formula  symmetry  functional  remark  result  observed
filled skutterudite CeFe₄P₁₂  -  Boltzmann equation in r2SCAN  -  mean relative spectral width of the phonon modes at 300 K from Boltzmann transport theory at the r²SCAN level 0.3 %  -
monoclinic Pb₂BiO₂  P2₁/c  rev-vdW-DF2  -  magnetic moment per atom 0.00 μB/atom  -
BaSrAs2  P63/mmc  r2SCAN+rVV10 with independent particles and r2SCAN+rVV10's gap  -  independent-particle electronic dielectric constant 9.48; spread in the absorption edge across light polarizations 0.39 eV  -
FeSi-type ZrSb  -  r²SCAN  -  magnetic moment per atom 0.00 μB/atom  -
orthorhombic KSr₂Ni₃N₃  Pmmm  r²SCAN  -  signed spin polarisation of the current (majority +, minority −) 0.0 %; range of the plasma energy ħω_p over all directions (highest minus lowest) 7.12 eV  -
tetragonal lithium fluoroborate  I4₁/amd  r²SCAN  without LO-TO splitting  highest phonon wavenumber at q = 0 (without LO–TO splitting) 1094 cm^-1  -
trigonal HgInGaSe₂  P3m1  r2SCAN+rVV10 with independent particles and HSE06's gap, where absorption reaches 1 per μm  -  absorption onset (α = 1 μm⁻¹) 1.60 eV  -
tetragonal lithium tetrafluoroaurate  I4/mcm  r2SCAN+rVV10  -  formation energy -1.88 eV/atom  -
MgZnGeTe3  P3m1  r2SCAN+rVV10  -  calculated density 5.05 g/cc; energy relative to competing phases 70 meV/atom; atomization energy per atom 2.99 eV/atom  -
LiMgAgIn  F-43m  r²SCAN  -  smallest principal value of ħω_p 7.05 eV; solar absorptance of a flat surface 32 %; −ε1/ε2 at 250 nm 1.89; optical reflectance for 250 nm light 71 %; luminous transmittance in daylight (10 nm film) 21 %; 250 nm reflectivity contrast between light polarizations 0 points  -
orthorhombic Y₄SiCl₆  Pbam  HSE06  -  computed energy gap 0.00 eV  -
orthorhombic tricesium phosphate  Imm2  r²SCAN  -  low-frequency dielectric constant 8.8  -
CrSBr  I41md  r2SCAN+rVV10  -  electron density-of-states effective mass 1.44 m₀; electron effective mass in the lightest direction 0.75 m₀; effective electron mass mn* in the direction of largest mass 1.33 m₀; interband spacing to the next-higher band at the electron band edge 0.04 eV; m*_DOS,h 5.44 m₀; effective hole mass mh* along the direction of smallest mass 1.23 m₀  -
TaSiTe  P4/nmm  GGA-PBEsol  -  computed energy gap 0.00 eV  -
monoclinic TlLuZrF₁₀  P2₁  r²SCAN  -  magnetic moment per atom 0.00 μB/atom  -
MnSbO4  I41md  r2SCAN+rVV10  -  formation energy -1.85 eV/atom  -
wulfenite (PbMoO4)  I41/a  r²SCAN  -  low-frequency dielectric constant 28.4  static permittivity 40.6 (along c, 297.5 K)
tetragonal dysprosium disulfide  P4/nmm  r2SCAN, from the optical spectrum  -  Drude plasma frequency 5.49 eV  -
cubic Cs₂KRhCl₆  Fm3̄m  r2SCAN+rVV10  -  formation energy -1.82 eV/atom  -
trigonal BiSbTe₂  P3m1  r²SCAN  -  formation energy -0.19 eV/atom  -
BaPdAs  P63/mmc  r²SCAN  -  ρ(300 K) 34.4 micro-ohm cm  -
TlYTe2  R-3m  r2SCAN+rVV10  -  electron band mass 0.61 m₀  -
tetragonal KAg₂P  P4/nmm  r2SCAN+rVV10  -  formation energy -0.27 eV/atom  -
CaPdP  P-6m2  r²SCAN  -  smallest principal value of ħω_p 2.56 eV; solar absorptance of a flat surface 47 %; −ε1/ε2 at 800 nm 1.41; optical reflectance for 800 nm light 59 %; luminous transmittance in daylight (10 nm film) 54 %; 800 nm reflectivity contrast between light polarizations 60 points  -